1. In₂CuSb₂(001) surface (P2₁/c), 11.2 Å film: HSE06 (remark: doubtful: it includes the strain energy of another functional's geometry) surface energy per unit area 0.36 J/m2
2. BiAgSrSe₃(010) surface (P2₁/m), 10.4 Å film: HSE06 surface energy per unit area 0.38 J/m2
3. Al₂Cu₂Ca (I4/mmm): r²SCAN+D3(BJ) mean density of states in a window of roughly ±0.4 eV centred on EF 0.461 states/eV per atom
4. Ti2Al (P63/mmc), (10-10) surface, 15.6 Å film: LDA mean density of states in a window of roughly ±0.2 eV centred on EF 1.468 states/eV per atom